1. RuIrF₆ (space group P312), at 300 K: DFT (r2SCAN) phonon frequency below which 50% of the heat is carried for a grain size of 100 nm 74 cm^-1, phonon frequency below which 90% of the heat is carried for a grain size of 100 nm 160 cm^-1
2. FeInF₆ (space group P3̄1c), at 600 K: r²SCAN+U κ_L 2.4 W/(m K), isotopically pure κ_ph 2.4 W/(m K), lattice thermal conductivity κ_L for 100 nm grains 2.1 W/(m K), thermal diffusivity due to phonons 0.79 mm²/s, heat capacity at constant volume (C_v) 3.01 MJ/(m³ K), anharmonic phonon linewidth as a percentage of phonon frequency (weighted by heat capacity) 7.4
3. SrMgNi(PO₄)₂ (space group P1̄): r²SCAN+U Sr a-axis RMS displacement at 298 K 0.100 Å, square root of the b-axis mean-square displacement of Sr at 298 K 0.090 Å, Sr c-axis RMS displacement at 298 K 0.083 Å, Mg a-axis RMS displacement at 298 K 0.074 Å, square root of the b-axis mean-square displacement of Mg at 298 K 0.121 Å, Mg c-axis RMS displacement at 298 K 0.103 Å
4. cubic sodium tetraselenophosphate, p-type transport: HSE06 + SOC Seebeck coefficient α for a doping density of 1e+18/cm³ at 300 K 532 μV K⁻¹, Seebeck coefficient α for a doping density of 1e+19/cm³ at 300 K 336 μV K⁻¹, Seebeck coefficient α for a doping density of 1e+20/cm³ at 300 K 156 μV K⁻¹, Seebeck coefficient α for a doping density of 1e+21/cm³ at 300 K 50 μV K⁻¹
5. MgV₅O₁₀ (space group P1): r²SCAN+U and HSE06 (remark: signs depend on the cell's orientation) e21 component of the piezoelectric stress tensor 0.37 C/m², e22 component of the piezoelectric stress tensor 0.64 C/m², e23 component of the piezoelectric stress tensor 0.33 C/m², e24 component of the piezoelectric stress tensor -0.17 C/m², e25 component of the piezoelectric stress tensor 0.02 C/m², e26 component of the piezoelectric stress tensor 0.21 C/m²
6. trigonal barium disilicide: r²SCAN + SOC (remark: The undoped crystal's own electrons and holes change the coefficient by 10 μV/K or more up to 10²¹ per cm³ at 300 K, up to 10²¹ at 600 K and up to 10²¹ at 900 K, and the second set's often at heavier doping and lower temperature too. Those values, of which some even have their sign reversed, hang on the overlap, and on giving electrons and holes the same relaxation time. r2SCAN can close a real gap. HSE06 gives these bands no gap) undoped electrical conductivity over relaxation time at 300 K 240 ×10¹⁸ per Ω m s, undoped electrical conductivity over relaxation time at 600 K 240 ×10¹⁸ per Ω m s, undoped electrical conductivity over relaxation time at 900 K 250 ×10¹⁸ per Ω m s
7. Na2S (space group Pnma), holes: r²SCAN + SOC Seebeck coefficient α for a doping density of 1e+18/cm³ at 300 K 629 μV K⁻¹, Seebeck coefficient α for a doping density of 1e+19/cm³ at 300 K 432 μV K⁻¹, Seebeck coefficient α for a doping density of 1e+20/cm³ at 300 K 250 μV K⁻¹, Seebeck coefficient α for a doping density of 1e+21/cm³ at 300 K 132 μV K⁻¹
8. Te₂Se (space group R3m): r²SCAN and r²SCAN+rVV10 (remark: signs depend on the cell's orientation) r22 (ionic) -9.50 pm/V, r33 (ionic) -3.51 pm/V, r51 (ionic) 3.39 pm/V, r13 (ionic) -0.48 pm/V
9. Zr₉VO₂₀ (space group P1): r²SCAN+U and HSE06 static relative permittivity 21.7
10. Hf₂TiN (space group Immm): DFT (r2SCAN) N a-axis RMS displacement at 298 K 0.064 Å, square root of the b-axis mean-square displacement of N at 298 K 0.062 Å, N c-axis RMS displacement at 298 K 0.073 Å
11. Zr₂O(AsO₄)₂ (space group C2/m), n-type carriers: HSE06 + SOC Seebeck coefficient α for a doping density of 1e+18/cm³ at 300 K -740 μV K⁻¹, Seebeck coefficient α for a doping density of 1e+19/cm³ at 300 K -542 μV K⁻¹, Seebeck coefficient α for a doping density of 1e+20/cm³ at 300 K -345 μV K⁻¹, Seebeck coefficient α for a doping density of 1e+21/cm³ at 300 K -159 μV K⁻¹
12. Rh₃InPbS₂ (space group R3̄m): HSE06 + SOC undoped Seebeck coefficient at 300 K in the density-of-states scattering model 55 μV K⁻¹, undoped Seebeck coefficient at 600 K in the density-of-states scattering model 82 μV K⁻¹, undoped Seebeck coefficient at 900 K in the density-of-states scattering model 72 μV K⁻¹